Relaxed structures from a DFT study of Cu on Zr's site at the prismatic ⟨a⟩ edge dislocation in Zr (P63/mmc)

They can include metastable forms and reference structures, such as a clean host or a free molecule. Learned potentials proposed many of the starting structures, and made any amorphous part.

The defect in the dipole's cell (CuZr647), relaxed in PBEsol with the first 420 atoms held:
648
Lattice="42.8226 0 0 1.4974 33.2304 0 0 0 10.2462" pbc="T T T"
Zr 22.397 1.718 0.001
Zr 19.105 1.843 0.001
Zr 42.098 1.768 0.001
Zr 2.595 1.905 0.001
Zr 5.899 1.98 0.001
Zr 9.207 1.999 0
Zr 12.515 1.992 0
Zr 15.815 1.95 0.001
Zr 24.057 4.397 0.002
Zr 40.414 4.427 0.001
Zr 20.778 4.509 0.001
Zr 0.894 4.551 0.001
Zr 17.471 4.646 0.001
Zr 4.231 4.682 0.001
Zr 7.544 4.727 0
Zr 10.853 4.735 0
Zr 14.162 4.714 0.001
Zr 28.981 7.032 0.002
Zr 32.212 7.011 0.002
Zr 35.45 7.041 0.002
Zr 25.745 7.098 0.002
Zr 38.702 7.116 0.001
Zr 22.488 7.199 0.002
Zr 41.988 7.227 0.001
Zr 19.185 7.325 0.002
Zr 2.51 7.369 0
Zr 5.886 7.537 -0.001
Zr 15.815 7.493 0.002
Zr 9.193 7.571 0
Zr 12.492 7.559 0
Zr 27.467 9.833 0.002
Zr 30.615 9.784 0.002
Zr 33.768 9.786 0.002
Zr 36.917 9.84 0.002
Zr 24.33 9.92 0.002
Zr 40.05 9.937 0.001
Zr 21.213 10.041 0.002
Zr 43.151 10.082 0
Zr 18.153 10.219 0.001
Zr 3.355 10.304 0
Zr 6.324 10.525 0
Zr 15.158 10.459 0
Zr 9.267 10.57 -0.001
Zr 12.204 10.558 0.001
Zr 29.077 12.608 0.002
Zr 32.178 12.577 0.002
Zr 35.278 12.61 0.002
Zr 25.98 12.685 0.002
Zr 38.373 12.695 0.002
Zr 22.896 12.801 0.002
Zr 41.447 12.831 0.001
Zr 1.659 13.036 0
Zr 19.847 12.976 0.001
Zr 4.687 13.236 0
Zr 16.818 13.181 0.001
Zr 7.727 13.33 0
Zr 10.751 13.344 0
Zr 13.777 13.309 0.001
Zr 24.507 15.57 0.001
Zr 21.46 15.733 0.001
Zr 42.86 15.772 0.001
Zr 18.414 15.911 0.001
Zr 3.085 15.954 0
Zr 15.351 16.044 0
Zr 6.154 16.076 0
Zr 9.221 16.135 0
Zr 12.281 16.124 0
Zr 23.054 18.491 0.001
Zr 1.485 18.677 0.001
Zr 19.999 18.65 0.001
Zr 4.565 18.797 0
Zr 16.923 18.771 0
Zr 7.654 18.88 0
Zr 10.747 18.906 0
Zr 13.839 18.861 0
Zr 21.606 21.376 0
Zr 2.952 21.513 0.001
Zr 18.519 21.497 0
Zr 6.061 21.604 0
Zr 12.302 21.647 0
Zr 15.416 21.59 0
Zr 9.18 21.653 0
Zr 20.145 24.205 0
Zr 4.434 24.31 0.001
Zr 17.028 24.303 0
Zr 7.579 24.374 0
Zr 10.735 24.395 0
Zr 13.888 24.37 0
Zr 18.805 26.991 0
Zr 5.873 27.066 0.001
Zr 9.109 27.109 0
Zr 12.341 27.111 0
Zr 15.57 27.069 0
Zr 20.538 29.638 0
Zr 4.163 29.723 0.001
Zr 17.263 29.738 0
Zr 7.441 29.791 0
Zr 10.717 29.817 0
Zr 13.992 29.8 0
Zr 22.217 32.285 0.001
Zr 2.478 32.367 0.001
Zr 18.929 32.405 0.001
Zr 5.774 32.464 0.001
Zr 9.064 32.509 0
Zr 12.359 32.514 0
Zr 15.648 32.483 0.001
Zr 20.722 0.927 2.562
Zr 0.959 1.019 2.562
Zr 17.437 1.04 2.562
Zr 4.252 1.104 2.562
Zr 7.548 1.144 2.562
Zr 10.858 1.146 2.562
Zr 14.158 1.115 2.562
Zr 22.4 3.577 2.563
Zr 42.074 3.641 2.563
Zr 19.111 3.702 2.562
Zr 2.565 3.772 2.562
Zr 5.868 3.815 2.562
Zr 9.192 3.811 2.562
Zr 12.52 3.81 2.562
Zr 15.829 3.793 2.562
Zr 30.59 6.118 2.563
Zr 33.822 6.127 2.563
Zr 24.126 6.227 2.563
Zr 27.36 6.154 2.563
Zr 37.06 6.177 2.563
Zr 20.871 6.325 2.563
Zr 40.314 6.259 2.563
Zr 0.78 6.364 2.562
Zr 4.149 6.444 2.561
Zr 7.514 6.436 2.561
Zr 10.855 6.436 2.562
Zr 14.204 6.439 2.563
Zr 17.565 6.43 2.563
Zr 32.183 8.837 2.564
Zr 25.886 8.916 2.563
Zr 29.029 8.854 2.564
Zr 35.339 8.866 2.564
Zr 38.481 8.937 2.563
Zr 22.765 9.011 2.563
Zr 41.598 9.038 2.562
Zr 19.672 9.122 2.563
Zr 1.852 9.156 2.561
Zr 7.788 9.242 2.561
Zr 10.742 9.245 2.56
Zr 13.693 9.245 2.559
Zr 4.849 9.253 2.56
Zr 16.643 9.253 2.563
Zr 27.494 11.63 2.563
Zr 30.61 11.58 2.564
Zr 33.733 11.583 2.563
Zr 36.851 11.641 2.563
Zr 24.39 11.719 2.563
Zr 39.957 11.738 2.563
Zr 21.299 11.835 2.563
Zr 43.042 11.869 2.562
Zr 3.256 12.031 2.561
Zr 18.245 11.991 2.562
Zr 6.252 12.135 2.561
Zr 9.245 12.12 2.561
Zr 12.247 12.128 2.562
Zr 15.234 12.129 2.562
Zr 25.983 14.445 2.563
Zr 29.068 14.361 2.563
Zr 38.341 14.453 2.564
Zr 22.905 14.56 2.562
Zr 41.419 14.58 2.563
Zr 19.847 14.716 2.562
Zr 1.649 14.751 2.562
Zr 4.686 14.91 2.562
Zr 16.806 14.877 2.562
Zr 7.721 14.977 2.562
Zr 10.741 14.984 2.562
Zr 13.764 14.97 2.562
Zr 24.488 17.296 2.563
Zr 21.44 17.472 2.562
Zr 18.396 17.64 2.562
Zr 3.083 17.668 2.562
Zr 6.146 17.778 2.561
Zr 9.209 17.829 2.561
Zr 12.265 17.821 2.561
Zr 15.333 17.754 2.562
Zr 20.008 20.408 2.561
Zr 16.929 20.532 2.562
Zr 4.534 20.555 2.562
Zr 7.631 20.631 2.562
Zr 13.832 20.615 2.561
Zr 10.731 20.654 2.562
Zr 18.584 23.295 2.561
Zr 6 23.404 2.562
Zr 12.303 23.443 2.561
Zr 15.45 23.387 2.561
Zr 9.15 23.45 2.561
Zr 20.449 26.014 2.561
Zr 4.234 26.131 2.562
Zr 17.187 26.119 2.561
Zr 7.483 26.199 2.562
Zr 10.718 26.221 2.562
Zr 13.95 26.192 2.561
Zr 18.88 28.819 2.561
Zr 5.808 28.908 2.562
Zr 15.611 28.906 2.561
Zr 9.079 28.956 2.562
Zr 12.346 28.957 2.561
Zr 20.542 31.496 2.562
Zr 4.143 31.59 2.562
Zr 17.265 31.596 2.562
Zr 7.425 31.656 2.562
Zr 10.708 31.683 2.562
Zr 13.991 31.662 2.562
Zr 22.397 1.718 5.124
Zr 19.105 1.843 5.124
Zr 42.098 1.768 5.124
Zr 2.595 1.905 5.124
Zr 5.899 1.98 5.124
Zr 9.207 1.999 5.123
Zr 12.515 1.992 5.123
Zr 15.815 1.95 5.124
Zr 24.057 4.397 5.125
Zr 40.414 4.427 5.124
Zr 20.778 4.509 5.124
Zr 0.894 4.551 5.124
Zr 17.471 4.646 5.124
Zr 4.231 4.682 5.124
Zr 7.544 4.728 5.123
Zr 10.853 4.735 5.123
Zr 14.162 4.714 5.124
Zr 28.981 7.032 5.125
Zr 32.212 7.011 5.125
Zr 35.45 7.041 5.125
Zr 25.745 7.098 5.125
Zr 38.702 7.116 5.125
Zr 22.489 7.199 5.125
Zr 41.988 7.227 5.124
Zr 19.185 7.325 5.125
Zr 2.51 7.369 5.123
Zr 5.886 7.537 5.122
Zr 15.815 7.493 5.125
Zr 9.193 7.571 5.123
Zr 12.492 7.559 5.123
Zr 27.467 9.833 5.125
Zr 30.615 9.784 5.125
Zr 33.768 9.786 5.125
Zr 36.917 9.84 5.125
Zr 24.33 9.92 5.125
Zr 40.05 9.937 5.124
Zr 21.213 10.041 5.125
Zr 43.151 10.082 5.123
Zr 18.153 10.219 5.124
Zr 3.355 10.304 5.123
Zr 6.324 10.525 5.123
Zr 15.158 10.459 5.123
Zr 9.267 10.57 5.123
Zr 12.204 10.558 5.124
Zr 29.077 12.608 5.125
Zr 32.178 12.577 5.125
Zr 35.278 12.609 5.125
Zr 25.98 12.685 5.125
Zr 38.373 12.694 5.125
Zr 22.896 12.801 5.125
Zr 41.447 12.831 5.124
Zr 1.659 13.036 5.123
Zr 19.847 12.975 5.125
Zr 4.687 13.236 5.123
Zr 16.818 13.181 5.124
Zr 7.727 13.33 5.123
Zr 10.75 13.344 5.123
Zr 13.776 13.309 5.124
Zr 24.507 15.57 5.124
Zr 21.46 15.733 5.124
Zr 42.86 15.772 5.124
Zr 18.414 15.911 5.124
Zr 3.085 15.954 5.123
Zr 15.351 16.044 5.124
Zr 6.154 16.076 5.123
Zr 9.221 16.135 5.123
Zr 12.281 16.124 5.123
Zr 23.054 18.491 5.124
Zr 1.485 18.677 5.124
Zr 19.999 18.65 5.124
Zr 4.565 18.797 5.123
Zr 16.923 18.771 5.124
Zr 7.654 18.88 5.123
Zr 10.747 18.906 5.123
Zr 13.839 18.861 5.123
Zr 21.606 21.376 5.123
Zr 2.952 21.513 5.124
Zr 18.519 21.497 5.123
Zr 6.061 21.604 5.123
Zr 12.302 21.647 5.123
Zr 15.416 21.59 5.123
Zr 9.18 21.653 5.123
Zr 20.145 24.205 5.123
Zr 4.434 24.31 5.124
Zr 17.028 24.303 5.123
Zr 7.579 24.374 5.123
Zr 10.735 24.395 5.123
Zr 13.888 24.37 5.123
Zr 18.805 26.991 5.123
Zr 5.873 27.066 5.124
Zr 9.109 27.109 5.123
Zr 12.341 27.111 5.123
Zr 15.57 27.069 5.123
Zr 20.538 29.638 5.123
Zr 4.163 29.723 5.124
Zr 17.263 29.738 5.123
Zr 7.441 29.791 5.123
Zr 10.717 29.817 5.123
Zr 13.992 29.8 5.123
Zr 22.217 32.285 5.124
Zr 2.478 32.367 5.124
Zr 18.929 32.405 5.124
Zr 5.774 32.464 5.124
Zr 9.064 32.509 5.124
Zr 12.359 32.514 5.123
Zr 15.648 32.483 5.124
Zr 20.722 0.927 7.685
Zr 0.959 1.019 7.685
Zr 17.437 1.04 7.685
Zr 4.252 1.104 7.685
Zr 7.547 1.144 7.685
Zr 10.857 1.146 7.685
Zr 14.158 1.115 7.685
Zr 22.4 3.577 7.686
Zr 42.074 3.641 7.686
Zr 19.111 3.702 7.685
Zr 2.565 3.772 7.686
Zr 5.868 3.815 7.685
Zr 9.192 3.811 7.685
Zr 12.52 3.81 7.685
Zr 15.829 3.793 7.685
Zr 30.59 6.118 7.686
Zr 33.822 6.127 7.686
Zr 24.126 6.227 7.686
Zr 27.36 6.154 7.686
Zr 37.06 6.177 7.686
Zr 20.871 6.325 7.686
Zr 40.314 6.259 7.686
Zr 0.78 6.364 7.685
Zr 4.149 6.444 7.684
Zr 7.513 6.436 7.684
Zr 10.855 6.436 7.685
Zr 14.203 6.439 7.686
Zr 17.565 6.43 7.686
Zr 32.183 8.837 7.687
Zr 25.886 8.916 7.686
Zr 29.029 8.854 7.687
Zr 35.339 8.866 7.687
Zr 38.481 8.937 7.686
Zr 22.765 9.011 7.686
Zr 41.598 9.038 7.685
Zr 19.672 9.122 7.686
Zr 1.852 9.156 7.684
Zr 7.788 9.242 7.684
Zr 10.742 9.245 7.683
Zr 13.693 9.245 7.682
Zr 4.849 9.253 7.683
Zr 16.643 9.253 7.686
Zr 27.495 11.63 7.686
Zr 30.61 11.58 7.687
Zr 33.733 11.583 7.687
Zr 36.851 11.641 7.686
Zr 24.39 11.719 7.686
Zr 39.957 11.738 7.686
Zr 21.299 11.835 7.686
Zr 43.042 11.869 7.685
Zr 3.256 12.031 7.684
Zr 18.245 11.991 7.685
Zr 6.252 12.135 7.684
Zr 9.245 12.12 7.684
Zr 12.247 12.129 7.685
Zr 15.234 12.129 7.685
Zr 25.983 14.445 7.686
Zr 29.068 14.36 7.687
Zr 38.341 14.453 7.687
Zr 22.905 14.56 7.686
Zr 41.419 14.58 7.686
Zr 19.847 14.716 7.685
Zr 1.649 14.751 7.685
Zr 4.686 14.91 7.685
Zr 16.806 14.877 7.685
Zr 7.721 14.977 7.685
Zr 10.741 14.984 7.685
Zr 13.764 14.969 7.685
Zr 24.488 17.296 7.686
Zr 21.44 17.472 7.685
Zr 18.396 17.64 7.685
Zr 3.083 17.668 7.685
Zr 6.146 17.778 7.684
Zr 9.209 17.829 7.684
Zr 12.265 17.821 7.684
Zr 15.333 17.754 7.685
Zr 20.008 20.408 7.684
Zr 16.929 20.532 7.684
Zr 4.534 20.555 7.685
Zr 7.631 20.631 7.685
Zr 13.832 20.615 7.684
Zr 10.731 20.654 7.685
Zr 18.584 23.295 7.684
Zr 6 23.404 7.685
Zr 12.303 23.443 7.684
Zr 15.45 23.387 7.684
Zr 9.15 23.45 7.684
Zr 20.449 26.014 7.684
Zr 4.234 26.131 7.685
Zr 17.187 26.119 7.684
Zr 7.483 26.199 7.685
Zr 10.719 26.221 7.684
Zr 13.95 26.192 7.684
Zr 18.88 28.819 7.685
Zr 5.808 28.908 7.685
Zr 15.611 28.906 7.684
Zr 9.079 28.956 7.684
Zr 12.346 28.957 7.685
Zr 20.542 31.496 7.685
Zr 4.143 31.59 7.685
Zr 17.265 31.596 7.685
Zr 7.425 31.656 7.685
Zr 10.708 31.683 7.685
Zr 13.991 31.662 7.685
Zr 32.229 1.54 0.007
Zr 25.673 1.617 0.005
Zr 28.947 1.555 0.007
Zr 35.515 1.575 0.007
Zr 38.802 1.659 0.006
Zr 27.325 4.312 0.004
Zr 30.589 4.268 0.005
Zr 33.856 4.275 0.005
Zr 37.13 4.333 0.003
Zr 27.571 15.459 0.001
Zr 39.818 15.585 0.001
Zr 29.136 18.233 -0.001
Zr 24.664 21.218 -0.001
Zr 42.672 21.389 0.001
Zr 26.288 23.969 0.015
Zr 23.248 24.091 0.004
Zr 41.006 24.097 0.009
Zr 1.295 24.21 0.006
Zr 25.378 26.784 0.002
Zr 28.788 26.763 0.019
Zr 38.747 26.761 0.04
Zr 22.065 26.887 0.004
Zr 42.16 26.879 0.012
Zr 2.622 26.984 0.004
Zr 27.125 29.403 0.011
Zr 30.431 29.386 0.014
Zr 37.088 29.407 0.015
Zr 40.364 29.446 0.016
Zr 23.83 29.507 0.003
Zr 43.691 29.608 0.006
Zr 28.785 32.094 0.011
Zr 32.085 32.068 0.024
Zr 35.393 32.071 0.021
Zr 38.698 32.141 0.014
Zr 25.506 32.165 0.005
Zr 41.981 32.22 0.007
Zr 29.238 23.97 0.086
Zr 37.98 23.965 0.069
Zr 32.161 26.705 0.183
Zr 35.369 26.735 0.185
Zr 33.64 21.335 0.259
Zr 33.612 23.848 2.393
Zr 33.682 17.083 2.547
Zr 29.14 19.916 2.549
Zr 32.139 19.859 2.538
Zr 35.179 19.891 2.537
Zr 38.196 20.04 2.543
Zr 30.86 22.597 2.533
Zr 36.405 22.646 2.516
Zr 27.289 0.741 2.568
Zr 30.581 0.726 2.573
Zr 33.881 0.74 2.572
Zr 24.01 0.809 2.564
Zr 37.178 0.792 2.57
Zr 40.466 0.881 2.565
Zr 28.942 3.428 2.567
Zr 32.22 3.417 2.568
Zr 25.672 3.481 2.564
Zr 35.5 3.453 2.567
Zr 38.782 3.529 2.564
Zr 32.159 14.318 2.558
Zr 35.255 14.356 2.558
Zr 30.63 17.095 2.556
Zr 27.556 17.175 2.558
Zr 36.743 17.173 2.554
Zr 39.814 17.311 2.557
Zr 42.857 17.505 2.561
Zr 26.104 20.035 2.561
Zr 23.068 20.23 2.563
Zr 41.21 20.252 2.561
Zr 1.442 20.435 2.564
Zr 27.822 22.746 2.557
Zr 24.783 22.976 2.563
Zr 39.451 22.976 2.565
Zr 21.708 23.168 2.56
Zr 42.537 23.182 2.565
Zr 2.85 23.315 2.562
Zr 30.513 25.611 2.631
Zr 27.141 25.729 2.563
Zr 23.77 25.883 2.562
Zr 40.425 25.895 2.567
Zr 43.774 26.023 2.567
Zr 28.824 28.505 2.571
Zr 38.678 28.549 2.578
Zr 25.477 28.571 2.564
Zr 32.125 28.573 2.573
Zr 35.409 28.612 2.574
Zr 22.163 28.705 2.562
Zr 42.05 28.706 2.57
Zr 2.529 28.822 2.563
Zr 30.421 31.248 2.579
Zr 27.136 31.268 2.568
Zr 33.744 31.26 2.586
Zr 37.071 31.289 2.581
Zr 40.343 31.34 2.572
Zr 23.838 31.369 2.564
Zr 43.671 31.484 2.566
Zr 36.942 25.637 2.659
Cu 33.817 26.403 3.036
Zr 33.653 21.441 4.723
Zr 32.231 1.543 5.134
Zr 25.671 1.622 5.128
Zr 28.945 1.56 5.132
Zr 35.517 1.582 5.133
Zr 38.805 1.666 5.129
Zr 27.324 4.313 5.128
Zr 30.589 4.268 5.128
Zr 33.856 4.277 5.129
Zr 37.131 4.335 5.128
Zr 30.646 15.407 5.123
Zr 33.693 15.398 5.119
Zr 27.573 15.461 5.122
Zr 36.75 15.472 5.124
Zr 39.816 15.586 5.121
Zr 29.139 18.234 5.108
Zr 32.184 18.248 5.101
Zr 26.097 18.333 5.122
Zr 35.149 18.26 5.104
Zr 38.209 18.327 5.104
Zr 41.246 18.512 5.123
Zr 30.681 21.038 5.1
Zr 36.6 21.046 5.094
Zr 27.68 21.085 5.127
Zr 24.663 21.22 5.131
Zr 39.616 21.225 5.132
Zr 42.674 21.392 5.128
Zr 26.276 23.967 5.099
Zr 29.219 23.959 5.113
Zr 32.073 23.987 5.135
Zr 37.999 23.957 5.119
Zr 23.244 24.089 5.121
Zr 35.134 24.097 5.081
Zr 41.023 24.101 5.117
Zr 1.3 24.208 5.126
Zr 25.379 26.785 5.124
Zr 28.746 26.769 5.129
Zr 38.813 26.765 5.134
Zr 22.064 26.888 5.12
Zr 42.159 26.879 5.128
Zr 2.623 26.985 5.124
Zr 27.116 29.42 5.119
Zr 30.425 29.417 5.137
Zr 37.103 29.45 5.142
Zr 23.826 29.508 5.124
Zr 40.378 29.469 5.125
Zr 43.697 29.609 5.127
Zr 28.779 32.105 5.14
Zr 32.082 32.076 5.144
Zr 35.4 32.087 5.149
Zr 25.503 32.171 5.126
Zr 38.707 32.155 5.142
Zr 41.985 32.227 5.128
Zr 32.095 26.792 5.173
Zr 35.492 26.867 5.239
Zr 33.755 29.399 5.155
Zr 30.637 22.605 7.62
Zr 33.605 22.6 7.596
Zr 36.581 22.691 7.583
Zr 27.286 0.737 7.693
Zr 30.574 0.71 7.697
Zr 33.879 0.727 7.699
Zr 24.009 0.809 7.688
Zr 37.179 0.788 7.695
Zr 40.466 0.881 7.689
Zr 28.943 3.424 7.691
Zr 32.218 3.413 7.691
Zr 35.497 3.449 7.692
Zr 25.672 3.479 7.689
Zr 38.781 3.527 7.689
Zr 32.155 14.319 7.683
Zr 35.258 14.358 7.682
Zr 30.628 17.112 7.676
Zr 33.68 17.123 7.666
Zr 27.558 17.167 7.682
Zr 36.739 17.189 7.676
Zr 39.807 17.303 7.68
Zr 42.857 17.498 7.685
Zr 29.146 19.894 7.672
Zr 32.197 19.884 7.663
Zr 35.104 19.907 7.669
Zr 26.089 20.029 7.682
Zr 38.18 20.005 7.664
Zr 23.058 20.237 7.686
Zr 41.224 20.241 7.682
Zr 1.449 20.437 7.686
Zr 27.733 22.768 7.681
Zr 24.767 23.002 7.689
Zr 39.519 23 7.683
Zr 21.703 23.168 7.685
Zr 42.556 23.191 7.691
Zr 2.856 23.315 7.687
Zr 27.113 25.732 7.696
Zr 30.435 25.666 7.722
Zr 33.765 25.773 7.689
Zr 23.746 25.893 7.685
Zr 40.461 25.904 7.708
Zr 43.785 26.03 7.69
Zr 28.765 28.502 7.684
Zr 32.045 28.482 7.72
Zr 35.448 28.544 7.743
Zr 38.723 28.548 7.69
Zr 25.461 28.573 7.687
Zr 22.157 28.704 7.686
Zr 42.06 28.708 7.692
Zr 2.533 28.823 7.688
Zr 30.42 31.229 7.71
Zr 33.729 31.238 7.71
Zr 27.12 31.263 7.695
Zr 37.065 31.275 7.715
Zr 40.352 31.337 7.699
Zr 23.83 31.372 7.687
Zr 43.673 31.486 7.688
Zr 37.047 25.703 7.762
Zr 32.099 23.94 9.942
Zr 35.128 23.949 9.916
Zr 30.644 15.409 10.241
Zr 33.693 15.401 10.234
Zr 36.751 15.473 10.242
Zr 26.096 18.334 10.244
Zr 32.174 18.256 10.231
Zr 35.155 18.267 10.235
Zr 38.211 18.326 10.243
Zr 41.244 18.513 10.242
Zr 30.66 21.048 10.205
Zr 27.678 21.086 10.229
Zr 36.617 21.057 10.184
Zr 39.615 21.231 10.228
Zr 33.745 29.376 10.236
